Simulation summary

1. SrCdAsI (R-3m), biaxial ε∥ = -2%, (0001) plane: HSE06+D3(BJ) calculated Eg^dir 1.840 eV, E(ε) − E(0) 6.500 meV atom⁻¹, mean in-plane stress (negative in compression) -1.752 GPa